Relaxed structures from a DFT study of the reaction Ni(iPr-amd)2* → Ni(iPr-amd)* + iPr-amd* on Al/Ni-terminated NiAl(110) precovered with 3.0 C2H5 per nm²

They can include metastable forms and reference structures, such as a clean host or a free molecule. Learned potentials proposed many of the starting structures, and made any amorphous part.

A slab (Al56C10H25Ni56), relaxed in rev-vdW-DF2 with the first 56 atoms held:
147
Lattice="14.112 0 0 -4.704 11.6418 0 0 0 25" pbc="T T F"
Ni 0 0 6
Ni 7.056 0 6
Al 4.704 0.832 6
Al 11.76 0.832 6
Ni 2.352 1.663 6
Ni 9.408 1.663 6
Al 0 2.495 6
Al 7.056 2.495 6
Ni 4.704 3.326 6
Ni 11.76 3.326 6
Al 2.352 4.158 6
Al 9.408 4.158 6
Ni 0 4.989 6
Ni 7.056 4.989 6
Al -2.352 5.821 6
Al 4.704 5.821 6
Ni 2.352 6.652 6
Ni 9.408 6.652 6
Al 0 7.484 6
Al 7.056 7.484 6
Ni -2.352 8.316 6
Ni 4.704 8.316 6
Al 2.352 9.147 6
Al 9.408 9.147 6
Ni 0 9.979 6
Ni 7.056 9.979 6
Al -2.352 10.81 6
Al 4.704 10.81 6
Ni 3.528 0 8.037
Ni 10.584 0 8.037
Al 1.176 0.832 8.037
Al 8.232 0.832 8.037
Ni 5.88 1.663 8.037
Ni 12.936 1.663 8.037
Al 3.528 2.495 8.037
Al 10.584 2.495 8.037
Ni 1.176 3.326 8.037
Ni 8.232 3.326 8.037
Al -1.176 4.158 8.037
Al 5.88 4.158 8.037
Ni 3.528 4.989 8.037
Ni 10.584 4.989 8.037
Al 1.176 5.821 8.037
Al 8.232 5.821 8.037
Ni -1.176 6.652 8.037
Ni 5.88 6.652 8.037
Al 3.528 7.484 8.037
Al 10.584 7.484 8.037
Ni 1.176 8.316 8.037
Ni 8.232 8.316 8.037
Al -1.176 9.147 8.037
Al 5.88 9.147 8.037
Ni -3.528 9.979 8.037
Ni 3.528 9.979 8.037
Al 1.176 10.81 8.037
Al 8.232 10.81 8.037
Ni 7.078 0.01 10.028
Al 4.744 0.849 10.011
Al 11.752 0.801 10.016
Ni 9.414 1.658 10.038
Ni 4.726 3.343 9.995
Ni 11.723 3.303 9.997
Ni 9.371 6.645 10.035
Al 2.374 9.167 10.029
Ni 7.096 9.944 10.028
Al 4.725 10.815 10.038
Ni 2.347 1.641 10.074
Al 0.001 2.469 10.071
Al 7.071 2.507 10.055
Al 2.339 4.134 10.058
Al 9.387 4.149 10.052
Ni 0.025 4.98 10.111
Ni 7.039 5.015 10.059
Al 4.706 5.837 10.081
Al 11.762 5.804 10.061
Ni 2.365 6.658 10.149
Al 0.008 7.457 10.103
Al 7.054 7.484 10.138
Ni -2.328 8.304 10.115
Ni 4.699 8.301 10.085
Al 9.415 9.117 10.12
Ni -0.004 9.973 10.066
Al -2.342 10.783 10.085
Ni -4.674 11.617 10.109
Ni 3.647 0.085 11.895
Ni 12.813 1.605 11.922
Ni 3.5 4.925 11.943
Ni 1.267 8.416 11.938
Ni 3.56 10.018 11.949
Ni 10.59 0.009 11.979
Ni 5.925 1.648 11.975
Ni 1.192 3.302 12.027
Ni 8.231 3.307 12.001
Ni 10.538 4.941 11.977
Ni -1.202 6.586 12.038
Al 3.612 2.505 12.1
Al -1.255 4.084 12.056
Ni 5.839 6.608 12.099
Al 10.564 7.399 12.085
Al 5.9 9.205 12.085
Ni -3.509 9.967 12.062
Al 8.223 10.794 12.134
Al 1.2 0.828 12.221
Al 8.254 0.83 12.201
Al 10.556 2.484 12.223
Al 5.89 4.105 12.15
Al 8.224 5.779 12.158
Al -1.139 9.146 12.23
Al 1.232 10.831 12.184
Al 1.178 5.782 12.28
Al 3.544 7.531 12.293
Ni 8.227 8.301 12.259
H 0.951 3.023 13.865
H -0.875 6.789 13.874
H -3.181 10.156 13.876
C 0.998 1.894 13.991
C 0.166 6.358 14.003
H 5.702 6.708 14
C 4.642 7.096 14.044
C -2.113 9.762 13.973
H -0.024 1.67 14.346
C 8.313 8.184 14.296
H -1.567 10.673 14.274
H 0.727 7.238 14.365
H 4.757 8.102 14.485
H 3.746 5.167 14.585
H 7.584 7.413 14.593
H 9.3 7.785 14.576
H 3.061 1.782 14.763
H -0.618 4.471 14.803
H -2.594 7.803 14.869
H 7.043 9.872 14.915
H 8.771 10.26 14.86
C 3.879 6.176 15.009
C 2.023 1.621 15.1
C 0.051 5.295 15.103
C -2.13 8.765 15.142
C 8.048 9.459 15.096
H 2.876 6.572 15.228
H 1.029 4.849 15.346
H 1.959 0.58 15.451
H -1.107 8.545 15.481
H 1.853 2.276 15.972
H -0.363 5.724 16.032
H 4.414 6.073 15.969
H -2.69 9.167 16.003
H 8.134 9.259 16.181
